RPBE on rescaled rev-vdW-DF2 geometries run on single Pd_Si defect 6.1 Å beneath the Si-terminated CoSi2(111) surface (remark: the same calculation in rev-vdW-DF2 missed its lab check on pure metals; the thin clean slab is slightly more stable with its upper planes slid) finished: E_sub (Pd replacing Si, solid Pd and Si as references) = 0.77 eV
rev-vdW-DF2 run on Sc substituting for one Mo atom 4.0 Å beneath the stepped Mo(321) surface (remark: this method missed its lab check on pure metals) finished: E_sub (Sc replacing Mo, solid Sc and Mo as references) = -0.18 eV
r²SCAN+rVV10 on rescaled rev-vdW-DF2 geometries run on one Pd atom filling a single Ni vacancy 3.3 Å beneath the Ni/Si-terminated (010) facet of NiSi, axes b < a < c (remark: the same calculation in rev-vdW-DF2 missed its lab check on pure metals) finished: E_f(Pd_Ni) vs. solid Pd and FM bulk Ni = 0.24 eV, solute segregation energy (zero at the corresponding site 5.0 Å deep, negative where this site is more stable) = -0.01 eV